Calculations on an O atom (bonded to 3 Al at 1.77 to 1.97 Å; 2.8 Å from the defect's centre; 2.6 Å into the amorphous Al2O3 from the interface) at an O vacancy (charge 0; 4.2 Å into the amorphous Al2O3 from the interface) in a stack of non-crystalline Al2O3 layer over a non-crystalline In3GaZn2O8 underlayer with PBEsol ΔSCF on HSE06 geometries (remark: atoms' shifts narrowly missed their lab check; one small model of the interface) yield an EB − ⟨EB⟩ for O 1s (average taken inside the amorphous Al2O3 without the defect) of 0.05 eV, an O 1s core-level shift in the initial-state approximation, relative to the average for atoms inside the amorphous Al2O3 in the absence of the defect of 0.36 eV and a final-state relaxation component of the oxygen 1s photoemission shift from the average line inside the amorphous Al2O3 before the defect is introduced of -0.31 eV. With PBEsol ΔSCF on r2SCAN geometries, we obtain for N on O's site next to Ti on Mg's site in MgO (space group Fm-3m) (charge +1, atom: O with 1 Ti at 2.04 Å and 5 Mg at 2.12 to 2.20 Å, 2.0 Å from the defect) (remark: such values missed their lab check) a ΔEB(O 1s) relative to the perfect crystal of 0.74 eV. With LAK ΔSCF on r2SCAN geometries, we obtain for an O atom (of a hydroxyl; neighbours Zn at 1.95 Å (which has 3 O), Zn at 2.00 Å (4 O), Zn at 2.22 Å (5 O); H at 0.976 Å; 0.98 Å from the defect) at interstitial H (charge -1; as a hydroxyl; nearest metals Zn at 2.4 Å, Ga at 2.4 Å, Zn at 2.5 Å, Zn at 2.6 Å and Ga at 2.6 Å) in amorphous In-Ga-Zn-O (In:Ga:Zn = 1:3:6) (remark: a learned potential made the glass; metals trap two of the electrons, and in HSE06 such forms are almost never as stable as charge +1; includes a lasting rearrangement of the glass; without the cell's charged background, about 0.2 eV higher per unit of positive charge) an O 1s chemical shift in binding energy, referenced to the average of all O sites in the defect-free film of 0.67 eV. With HSE06 ΔSCF on r2SCAN geometries, we obtain for an O atom (neighbours Ga at 1.83 Å (which has 4 O), Zn at 1.97 Å (5 O), In at 2.15 Å (5 O)) in non-crystalline InGaZnO4 formed by cooling at 3 kelvin per picosecond (defect-free, melt-quenched sample 6) (remark: not checked against measurements; a learned potential made the glass) an O 1s chemical shift in binding energy, referenced to the average of all O sites in the defect-free film of -0.25 eV. Calculations on an O atom (neighbours In at 2.03 Å (which has 6 O), In at 2.03 Å (6 O), In at 2.10 Å (6 O); 3.63 Å from the defect) at an O vacancy holding one H (charge -1; as H on metal; the missing O was bonded to 3 In; nearest metals In at 1.8 Å, In at 2.1 Å, In at 2.4 Å, In at 3.4 Å and In at 3.6 Å) in amorphous In-Zn oxide (In:Zn = 5:1) with LAK ΔSCF on r2SCAN geometries (remark: not checked against measurements; a learned potential made the glass; it may ionize in a larger cell; metals trap two of the electrons, and in HSE06 such forms are almost never as stable as charge +1; without the cell's charged background, about 0.2 eV higher per unit of positive charge) yield an O 1s chemical shift in binding energy, referenced to the average of all O sites in the defect-free film of -0.45 eV. Calculations on a Mg-for-Ga substitution paired with a native Ga interstitial (Mg_{Ga}–Ga_{i}) in monoclinic Ga2O3 (charge 0, on the Ga site with 6 O at 1.94 to 2.08 Å, atom: O with 3 Ga at 1.91 to 1.93 Å and 1 Mg at 2.23 Å, 2.2 Å from the defect) with HSE06 ΔSCF on r2SCAN geometries (remark: such values missed their lab check) yield an O 1s core-level shift relative to the same site in the perfect crystal of -0.89 eV and an O 1s core-level shift with respect to the site-averaged pristine bulk value of -0.79 eV. With r2SCAN ΔSCF, we obtain for a Ca-for-Zr substitution paired with a Si-for-Zr substitution (Ca_{Zr}–Si_{Zr}) in monoclinic ZrO2 (charge -2, atom: O with 1 Si at 1.62 Å, 1 Zr at 2.02 Å and 1 Ca at 2.32 Å, 1.6 Å from the defect) (remark: such values missed their lab check) an O 1s core-level shift relative to the same site in the perfect crystal of 0.31 eV, an O 1s core-level shift with respect to the site-averaged pristine bulk value of 0.08 eV, an O 1s BE shift due to initial-state effects, relative to the same lattice site in the pristine bulk of -0.33 eV and a final-state contribution to the O 1s core-level shift relative to the same site in the perfect crystal of 0.64 eV. With HSE06 ΔSCF on r2SCAN geometries, we obtain for an O atom (neighbours Ga at 1.87 Å (which has 4 O), Ga at 1.92 Å (5 O), Ga at 2.01 Å (5 O)) in amorphous indium-gallium oxide (1:1 In:Ga) (defect-free, melt-quenched sample 7) (remark: not checked against measurements; a learned potential made the glass) an O 1s chemical shift in binding energy, referenced to the average of all O sites in the defect-free film of 0.47 eV. With HSE06 ΔSCF, we obtain for an O atom (bonded to 2 Al at 1.80 to 1.87 Å and 1 Ga at 1.84 Å; 2.9 Å from the defect's centre; 0.7 Å into the amorphous Al2O3 from the interface at the Ga face (0001) of GaN) at an O vacancy with added 2 H (charge 0; 0.7 Å into the amorphous Al2O3 from the interface at the Ga face (0001) of GaN) in a stack of GaN(0001)–Al2O3 interface structure (remark: atoms' shifts narrowly missed their lab check; one small model of the interface; the glass has partly ordered) an EB − ⟨EB⟩ for O 1s (average taken inside the amorphous Al2O3 without the defect) of -0.89 eV. With HSE06 ΔSCF on r2SCAN geometries, we obtain for a Ga-for-Si substitution paired with a Mg-for-Si substitution (Ga_{Si}–Mg_{Si}) in low quartz (SiO2) (charge -1, atom: O with 1 O at 1.52 Å, 1 Ga at 1.97 Å and 1 Mg at 1.98 Å, 2.0 Å from the defect) (remark: such values missed their lab check) a ΔEB(O 1s) relative to the perfect crystal of 0.27 eV. With r2SCAN ΔSCF, we obtain for a Si-for-In substitution paired with a Ti-for-In substitution (Si_{In}–Ti_{In}) in cubic In2O3 (charge +2, on the In site with 6 O at 2.13 to 2.23 Å, atom: O with 1 Si at 1.69 Å and 2 In at 2.33 to 2.47 Å, 1.7 Å from the defect) (remark: such values missed their lab check) a ΔEB(O 1s) relative to the perfect crystal of 1.16 eV, an initial-state contribution to the O 1s core-level shift relative to the perfect crystal of 0.82 eV and a final-state contribution to the O 1s core-level shift relative to the perfect crystal of 0.34 eV. Calculations on an O atom (bonded to 1 Ga at 1.99 Å, 2 Zn at 2.03 to 2.04 Å and 1 Sn at 2.17 Å; bonded to the added Sn; 2.4 Å into the amorphous InGaZnO4 from the interface) at Sn on Ga's site with added H (charge +2; 2.0 Å into the amorphous InGaZnO4 from the interface) in a stack of non-crystalline Al2O3 layer over a non-crystalline InGaZnO4 underlayer with PBEsol ΔSCF on HSE06 geometries (remark: atoms' shifts narrowly missed their lab check; one small model of the interface; includes a wider rearrangement of the stack) yield an EB − ⟨EB⟩ for O 1s (average taken inside the amorphous InGaZnO4 without the defect) of 0.53 eV, an O 1s core-level shift in the initial-state approximation, relative to the average for atoms inside the amorphous InGaZnO4 in the absence of the defect of 0.48 eV and a final-state relaxation component of the oxygen 1s photoemission shift from the average line inside the amorphous InGaZnO4 before the defect is introduced of 0.05 eV.